Computed values

SnMgSb2 (I-42d, #122), Si_Sn, substituted fraction x = 1/10 / r2SCAN meta-GGA / unit cell dimension a 6.543 angstrom / c-axis length 12.81 angstrom / average distance from the dopant site to its 4 nearest neighbors 2.604 angstrom / per-atom volume change ΔV/V_0 -1.402 %
CuIr2La2 (C2/m, #12), Ba_La, substituted fraction x = 1/12 / r2SCAN meta-GGA / unit cell dimension a 9.617 angstrom / unit cell dimension b 5.816 angstrom / c-axis length 4.304 angstrom / average distance from the dopant site to its 15 nearest neighbors 3.387 angstrom / per-atom volume change ΔV/V_0 0.750 %
Al2In3NP4 (Cm, #8), Se_P (next to 1 Al and 3 In), substituted fraction x = 1/12 / r2SCAN meta-GGA / unit cell dimension a 6.763 angstrom / unit cell dimension b 19.62 angstrom / c-axis length 3.960 angstrom / average distance from the dopant site to its 4 nearest neighbors 2.647 angstrom / per-atom volume change ΔV/V_0 1.560 %
TiCo8 (C2/m) / r2SCAN meta-GGA (remark: doubtful) / unit cell dimension a 8.347 angstrom / unit cell dimension b 7.559 angstrom / c-axis length 3.548 angstrom / mass density 8.509 g cm⁻³ / nearest-neighbor distance averaged over all atoms 2.435 angstrom / mean Ti–neighbor distance (12 nearest neighbors) 2.564 angstrom
cubic BN, F_N, substituted fraction x = 1/16 / r2SCAN meta-GGA / unit cell dimension a 3.645 angstrom / average distance from the dopant site to its 4 nearest neighbors 1.863 angstrom / per-atom volume change ΔV/V_0 2.636 %
Cu3Si (Pmmn), Fe substituting for Cu (site 1 of 2), 1 in 24 / DFT (PBEsol) / unit cell dimension a 4.061 angstrom / unit cell dimension b 5.082 angstrom / c-axis length 4.454 angstrom / average distance from the dopant site to its 12 nearest neighbors 2.534 angstrom / per-atom volume change ΔV/V_0 -0.387 %
ThLiNSe (R-3m, #166), Na_Li, substituted fraction x = 1/8 / r2SCAN meta-GGA / unit cell dimension a 4.090 angstrom / c-axis length 32.18 angstrom / average distance from the dopant site to its 7 nearest neighbors 2.797 angstrom / per-atom volume change ΔV/V_0 1.625 %
Nb3S5 (P1, #1) / r2SCAN meta-GGA / unit cell dimension a 5.836 angstrom / unit cell dimension b 7.149 angstrom / c-axis length 7.919 angstrom
SnNi2Ti (Fm-3m, #225), Sb_Sn, substituted fraction x = 1/8 / r2SCAN meta-GGA / unit cell dimension a 6.067 angstrom / average distance from the dopant site to its 8 nearest neighbors 2.603 angstrom / per-atom volume change ΔV/V_0 0.004 %
GaPdMg (P-62m, #189) / r2SCAN meta-GGA / unit cell dimension a 7.386 angstrom / c-axis length 3.084 angstrom / mass density 6.854 g cm⁻³ / nearest-neighbor distance averaged over all atoms 2.684 angstrom / shortest nearest-neighbor distance 2.637 angstrom
NbVO4 (P-42_1m, #113) / r2SCAN meta-GGA / unit cell dimension a 4.680 angstrom / c-axis length 6.035 angstrom / mass density 5.223 g cm⁻³ / nearest-neighbor distance averaged over all atoms 1.962 angstrom / shortest nearest-neighbor distance 1.938 angstrom
Rb2CuAuCl2Br4 (I4/mmm), S substituting for Br, 1 in 12 / r2SCAN meta-GGA / unit cell dimension a 7.473 angstrom / c-axis length 10.71 angstrom / average distance from the dopant site to its 2 nearest neighbors 2.302 angstrom / per-atom volume change ΔV/V_0 -0.615 %
CuPdHf2 (P4/mmm, #123) / r2SCAN meta-GGA / unit cell dimension a 3.269 angstrom / c-axis length 6.498 angstrom
Ni2Fe3Mn (P4mm, #99), Pt_Ni (next to 6 Fe, 4 Mn and 4 Ni), Pt doping level: 25% / DFT (PBEsol) / unit cell dimension a 2.837 angstrom / c-axis length 8.784 angstrom / average distance from the dopant site to its 14 nearest neighbors 2.698 angstrom / per-atom volume change ΔV/V_0 4.041 %
ordered Ga0.7Al0.3 (P-1, #2), Ge_Ga (site 4 of 4), substituted fraction x = 1/28 / DFT (PBEsol) (remark: doubtful: the cells may differ in a second way, such as a distortion that only some of them made, so their differences needn't come from the stated change) / unit cell dimension a 2.907 angstrom / unit cell dimension b 5.783 angstrom / c-axis length 10.48 angstrom / average distance from the dopant site to its 12 nearest neighbors 2.916 angstrom / per-atom volume change ΔV/V_0 0.824 %
AlGa2P3 (Pm, #6) / r2SCAN meta-GGA / unit cell dimension a 6.689 angstrom / unit cell dimension b 3.862 angstrom / c-axis length 9.459 angstrom